With r2SCAN+rVV10 on rev-vdW-DF2 geometries, we obtain for an ordered monolayer of the alcohol C12H26O (R-OH → RO* + H*, R = dodecyl, H* on a surface anion) on uncoated wurtzite-phase ZnO (10-10) (2-molecule cell, 3.98 molecules/nm²) (remark: not checked against measurements; protons moved, so the layer isn't quite the equation's product) a reaction energy per molecule (from the uncoated surface and the gas, negative if favourable) of -2.45 eV.
Calculations on an ordered monolayer of the phosphonic acid C7H9O3P (R-PO(OH)2 → RPO3H* + ½ H2, R = benzyl) on adsorbate-free Mo(110) surface (1-molecule cell, 3.58 molecules/nm²) with rev-vdW-DF2 (remark: not checked against measurements) yield a reaction energy per molecule (from the uncoated surface and the gas, negative if favourable) of -3.08 eV, a reaction energy per area (from the uncoated surface and the gas, negative if favourable) of -11.0 eV/nm² and a work function of the uncoated surface of 4.83 eV.
With optB88-vdW on rev-vdW-DF2 geometries, we obtain for an ordered monolayer of the silanetriol C4H12O3Si (O-H* + R-Si(OH)3 → O-Si(OH)2R* + H2O, R = butyl) on hydroxylated monoclinic ZrO2(-111), with 4.5 bridging OH per nm² (2.25 molecules per nm², 1 per cell) (remark: not checked against measurements; the silanes aren't cross-linked; protons moved, so the layer isn't quite the equation's product; includes a rearrangement of the surface) a reaction energy per molecule (from the uncoated surface and the gas, negative if favourable) of -1.94 eV.
With r2SCAN+rVV10 on rev-vdW-DF2 geometries, we obtain for an ordered monolayer of the phosphonic acid C7H9O3P (R-PO(OH)2 → RPO3H* + ½ H2, R = benzyl) on bare Al(111) (4.84 molecules per nm², 2 per cell) (remark: not checked against measurements; a thicker slab binds a little more weakly) a reaction energy per molecule (from the uncoated surface and the gas, negative if favourable) of -2.69 eV.
With BEEF-vdW on rev-vdW-DF2 geometries, we obtain for an ordered monolayer of the phosphonic acid C6H7O3P (R-PO(OH)2 → RPO3H* + H*, R = phenyl, H* on a surface anion) on bare tetragonal SrTiO3(001), SrO-ended (2-molecule cell, 2.2 molecules/nm²) (remark: not checked against measurements; protons moved, so the layer isn't quite the equation's product; includes a rearrangement of the surface) a reaction energy per molecule (from the uncoated surface and the gas, negative if favourable) of -3.42 eV.
Calculations on an ordered monolayer of the thiol C6H5F9S (R-SH → RS* + H*, R = 1H,1H,2H,2H-perfluorohexyl, H* on a surface anion) on bare (101)-oriented anatase TiO2 substrate (2-molecule cell, 3.45 molecules/nm²) with optB88-vdW on rev-vdW-DF2 geometries (remark: not checked against measurements; protons moved, so the layer isn't quite the equation's product) yield a reaction energy per molecule (from the uncoated surface and the gas, negative if favourable) of -1.57 eV.
With rev-vdW-DF2, we obtain for an ordered monolayer of the aminosilane C6H17NSi (O-H* + R-SiMe2(NMe2) → O-SiMe2R* + HNMe2, R = ethyl) on (0001) face of 4H-SiC fully covered with OH, one on each surface Si atom (1-molecule cell, 2.04 molecules/nm²) (remark: not checked against measurements; on the hexagonally stacked one of this polytype's two terraces) a reaction energy per molecule (from the uncoated surface and the gas, negative if favourable) of -0.50 eV and a reaction energy per area (from the uncoated surface and the gas, negative if favourable) of -1.0 eV/nm².
Calculations on an ordered monolayer of the carboxylic acid C12H24O2 (R-COOH → RCOO* + ½ H2, R = undecyl) on adsorbate-free Ni(111) surface (1-molecule cell, 4.81 molecules/nm²) with optB88-vdW on rev-vdW-DF2 geometries (remark: not checked against measurements) yield a reaction energy per molecule (from the uncoated surface and the gas, negative if favourable) of -2.23 eV.
Calculations on an ordered monolayer of the carboxylic acid C12H22O2 (R-COOH → RCOO* + ½ H2, R = undec-10-enyl) on pristine RuAl(110) (1-molecule cell, 3.99 molecules/nm²) with BEEF-vdW on rev-vdW-DF2 geometries (remark: not checked against measurements; r2SCAN+rVV10's magnetism here may be an artefact) yield a reaction energy per molecule (from the uncoated surface and the gas, negative if favourable) of -1.83 eV and a work function of the uncoated surface of 4.90 eV.
With optB88-vdW on rev-vdW-DF2 geometries, we obtain for an ordered monolayer of the phosphonic acid C4H11O3P (R-PO(OH)2 → RPO3H* + ½ H2, R = butyl) on bare Rh(111) (3.22 molecules per nm², 1 per cell) (remark: not checked against measurements) a reaction energy per molecule (from the uncoated surface and the gas, negative if favourable) of -2.00 eV.
Calculations on an ordered monolayer of the alkyne C6H10 (R-C≡CH → RCC* + ½ H2, R = butyl) on bare Pt(111) (3.75 molecules per nm², 1 per cell) with rev-vdW-DF2 (remark: not checked against measurements) yield a reaction energy per molecule (from the uncoated surface and the gas, negative if favourable) of -1.54 eV, a reaction energy per area (from the uncoated surface and the gas, negative if favourable) of -5.8 eV/nm² and a work function of the uncoated surface of 5.99 eV.
With r2SCAN+rVV10 on rev-vdW-DF2 geometries, we obtain for an ordered monolayer of the amine C12H27N (R-NH2 → RNH2*, R = dodecyl) on bare hex-La2O3(0001) (2-molecule cell, 3.74 molecules/nm²) (remark: not checked against measurements) a reaction energy per molecule (from the uncoated surface and the gas, negative if favourable) of -1.72 eV.
With rev-vdW-DF2, we obtain for an ordered monolayer of the alcohol C8H18O (R-OH → RO* + ½ H2, R = octyl) on adsorbate-free Cu(100) surface (2-molecule cell, 4.51 molecules/nm²) (remark: not checked against measurements) a reaction energy per molecule (from the uncoated surface and the gas, negative if favourable) of -1.02 eV, a reaction energy per area (from the uncoated surface and the gas, negative if favourable) of -4.6 eV/nm² and a work function of the uncoated surface of 4.81 eV.
With BEEF-vdW on rev-vdW-DF2 geometries, we obtain for an ordered monolayer of the carboxylic acid C7H6O2 (R-COOH → RCOO* + H*, R = phenyl, H* on a surface anion) on pristine (110) surface of rutile SnO2 (2-molecule cell, 4.66 molecules/nm²) (remark: not checked against measurements; sensitive to the slab's thickness) a reaction energy per molecule (from the uncoated surface and the gas, negative if favourable) of -1.74 eV.
With rev-vdW-DF2, we obtain for an ordered monolayer of the phosphonic acid C18H39O3P (R-PO(OH)2 → RPO3H* + H*, R = octadecyl, H* on a surface anion) on pristine AlN(10-10) (1-molecule cell, 3.24 molecules/nm²) (remark: not checked against measurements; protons moved, so the layer isn't quite the equation's product) a reaction energy per molecule (from the uncoated surface and the gas, negative if favourable) of -7.87 eV and a reaction energy per area (from the uncoated surface and the gas, negative if favourable) of -25.5 eV/nm².
With optB88-vdW on rev-vdW-DF2 geometries, we obtain for an ordered monolayer of the thiol C12H26S (R-SH → RS* + H*, R = dodecyl, H* on a surface anion) on bare α-Al2O3(1-102) (4.11 molecules per nm², 1 per cell) (remark: not checked against measurements) a reaction energy per molecule (from the uncoated surface and the gas, negative if favourable) of -2.88 eV.